| compound | case | theory | remark | core-level Mg 2p3/2 binding-energy shift (relative to Mg bonded to 10 C in gaseous MgCp2) [eV] |
|---|---|---|---|---|
| hydroxylated MgO(111) surface with 13.1 bridging OH groups per nm² | Mg atom (bonded to 3 O of the surface) of the adsorbed product of the step O-H* + O-Mg(C5H5)* → (O)2Mg* + CpH (earlier: MgCp2 binds at O-H and loses Cp as CpH), coverage = 1.09/nm2 | HSE06 ΔSCF on r2SCAN+rVV10 geometries | not checked against measurements; the product may have lower forms | -3.29 |
| OH-terminated α-cristobalite SiO2(101) bearing 4.9 single Si–OH groups per square nanometer | Mg atom (in Cl3HfMgO; bonded to O, and to 4 O of the surface) of the adsorbed product of the step Mg-O-H* + HfCl4 → Mg-O-HfCl3* + HCl (earlier: MgCp2 binds at O-H and loses Cp as CpH, then H2O replaces the grafted group's Cp with OH, releasing CpH), coverage = 0.61/nm2 | HSE06 ΔSCF on r2SCAN+rVV10 geometries | not checked against measurements; the product may have lower forms | -0.02 |